DFT results

Al2SiS (I-42d) by LDA -> elastic constant C33 106.4 GPa, elastic constant C44 44.41 GPa, Poisson's ratio (Hill average) 0.293, longitudinal speed of sound in a polycrystal 7.236 km/s, transverse speed of sound in a polycrystal 3.915 km/s, elastic Debye temperature 470.4 K
BaZrNb2O8 (P-3m1) by WC -> calculated smallest direct gap 4.125 eV
CsO3Cl (R3m) by AM05 -> calculated smallest direct gap 4.946 eV
AgCrTiS4 (I2_12_12_1), neutral silver on the chromium site (Ag_Cr), 28-site supercell, all Δμ = 0 relative to the elemental phases by PBEsol -> defect formation energy 2.35 eV
CdIn2Sn6 (Immm) by SevenNet-0 (machine-learned potential) -> highest zone-centre vibration of the computed cell 84.87 cm⁻¹, energy of mixing from CdIn8 and CdSn8 in the I4/mmm structure -8.673 meV/atom
La4ZrTi3Si4 (I-42m) by PBEsol -> volume 22.3 Å³ per atom
Sb3Se4 (R-3m) by rVV10 -> density of states within about 0.4 eV of the Fermi level 0.405 states/eV per atom
Cs2CeCl6 (P-3m1), (0001) surface, 12.0 Å film by SCAN (remark: doubtful: it includes the strain energy of another functional's geometry) -> surface energy 0.08 J/m²
YIr4B4 (P4_2/n), sulfur-on-boron substitution (S_B), 1 in every 16 substituted by HSE06 -> density of states within about 0.4 eV of the Fermi level 0.226 states/eV per atom
MgZrNi2 (Amm2), (010)-oriented surface, film 6.7 angstroms in thickness by HSE06 -> density of states within about 0.2 eV of the Fermi level 0.717 states/eV per atom
RbZn4As3 (P4/mmm), tin-on-arsenic substitution (Sn_As) (8-fold site), 1 in every 12 substituted by r2SCAN -> lattice constant a 4.145 Å, lattice constant c 10.53 Å, mean distance from the doped site to its 8 nearest neighbours 2.715 Å, change in volume per atom 1.017 %
Cs6Ag3AuI2 (C2) by HSE06 (remark: doubtful) -> mean electron mass 0.72 electron masses
Zr3Ti2N5 (Immm), (010) surface, 6.7 Å film by PET-MAD-S 1.6 (machine-learned potential) -> surface energy 1.34 J/m²
InAl2P3 (Cc), (010)-oriented surface, film 17.8 angstroms in thickness by rVV10 -> electron affinity 4.28 eV
Hg2ZnSe3 (P3m1), neutral Se vacancy (next to 3 Hg and 1 Zn), 24-atom cell by HSE06 -> calculated widest gap near the Fermi level 0.729 eV, calculated gap between filled and empty levels 0.729 eV
KCr5Se8 (C2/m) by PBEsol+DMFT -> largest lasting moment of a d shell in the paramagnet 3.205 μB, largest instantaneous moment of a d shell 3.414 μB
RuCo4Si5 (P4/mmm), (101)-oriented surface, film 11.1 angstroms in thickness by PBEsol -> mean distance to the nearest neighbour 2.311 Å, distance between the film's outermost nuclei 10.71 Å, shortest distance between two atoms 2.236 Å
Ni2Sn3 (R-3c), (10-11)-oriented surface, film 10.5 angstroms in thickness by PBEsol -> work function 4.24 eV
CaMg2S3 (Immm), (010)-oriented surface, film 13.5 angstroms in thickness by HISS (remark: doubtful: it includes the strain energy of another functional's geometry) -> surface energy 0.42 J/m²
Fe3Co3Ni (I4mm), (110)-oriented surface, film 3.5 angstroms in thickness by r2SCAN+rVV10 -> work function 4.56 eV
Cd3HgS3Se (Amm2), phosphorus-on-selenium substitution (P_Se), 1 in every 4 substituted by vdW-DF3-opt1 -> calculated gap between filled and empty levels 0.000 eV
Ba3STeSe (P2/m) by r2SCAN -> lattice constant a 8.219 Å, lattice constant b 4.743 Å, lattice constant c 11.65 Å, density 4.760 g/cm³, mean distance to the nearest neighbour 3.318 Å, β of the conventional cell 90.00 °
Zr4AlC2Sb (P-6m2), (11-20) surface, 8.3 Å film by r2SCAN+SOC -> density of states within about 0.2 eV of the Fermi level 0.462 states/eV per atom
Sn3Pt2S10 (C2/m) by r2SCAN+rVV10 -> energy of formation -0.58 eV per atom